At the HSE level, cubic Cr4Mn3BaO12 (space group Im-3) shows a theoretical bandgap Eg for a single spin orientation of 4.80 eV.
At the r2SCAN+rVV10 level, tetragonal copper tungsten selenide (Cu2WSe4) (space group P-42m) shows an energy separation between the two highest valence bands of 0.00 eV.
According to r²SCAN, rhombohedral Cu2Ni7Y3 (space group R-3m) has a DOS at EF of 0.66 per eV per atom.
At the r²SCAN level, hexagonal Zn2Rh3Y (space group P6/mmm) shows an Y-site Vzz of 1.26 ×10²¹ V/m², a quadrupole asymmetry parameter for yttrium of 0.00, a Rh-site Vzz of 7.73 ×10²¹ V/m², a quadrupole asymmetry parameter for rhodium of 0.89, a Zn-site Vzz of -7.16 ×10²¹ V/m² and a quadrupole asymmetry parameter for zinc of 0.00.
At the r²SCAN level, tetragonal ZnRh3La2Si4 (space group P-4m2) shows a modulus of rigidity (G) of 44.0 GPa, a Young modulus of 119 GPa, a Poisson's ratio of 0.35, a D_calc of 7.12 g/cc, a bulk modulus −V(∂P/∂V) of 135 GPa and an elastic anisotropy (universal index) of 0.96.
According to r2SCAN+U, cubic Mn7CdO12 (space group Im-3) has a bulk elastic modulus of 204 GPa.
At the r²SCAN level, monoclinic Zn4Au2Sr3 (space group C2/m) shows a bulk elastic modulus of 46 GPa.
At the r²SCAN level, orthorhombic Ag2Mg4La (space group Cmmm) shows a σ_abs/V for a small spherical nanoparticle in water at λ = 400–700 nm of 19 μm²/μm³ and a σ_abs/V for a small spherical nanoparticle in water at λ = 700–1350 nm of 4.0 μm²/μm³.
At the r2SCAN+rVV10 level, triclinic (C4H10O2N)Cl·H2O (space group P1) shows a second-order elastic constant C11 of 34.0 GPa, a second-order elastic constant C12 of 9.7 GPa, a second-order elastic constant C13 of 13.2 GPa, a second-order elastic constant C22 of 22.2 GPa, a second-order elastic constant C23 of 8.8 GPa and a second-order elastic constant C33 of 28.1 GPa.
According to r2SCAN+rVV10, monoclinic Tb2Na3SbTe6 (space group C2/m) has an effective mass of electrons at an angle of 2° to the normal of the ab plane of 0.74 m0, a me* at 2° from a of 1.0 m0 and an electron effective mass along b of 1.6 m0.
According to r2SCAN+rVV10 shifted to the HSE06 gap, monoclinic GeSeBr (space group C2/m) has a refractive index extrapolated to infinite wavelength of 2.28, an electronic dielectric constant of 5.22, a n at 589 nm of 2.47, a Δn(λ → ∞) of 0.148, a birefringence at 589 nm of 0.059 and an energy at which direct absorption first reaches 1 per micrometre of 2.29 eV.
At the r²SCAN level, La3Rh2PtSn3 (space group P-62m) shows a reflectance at 450 nm of 52 %, a reflectance at 550 nm of 51 %, a reflectance at 633 nm of 52 % and a reflectance at 650 nm of 53 %.